Simulation summary

HSE gives Rb2VF6 (Immm) a theoretical smallest direct gap of 3.32 eV.

r²SCAN predicts that Sc₃CuAl₃Si₂ (P6̄2m, #189) has a wavelength of the dip in reflectivity of 490 nm and a reflectivity at the dip of 50 %.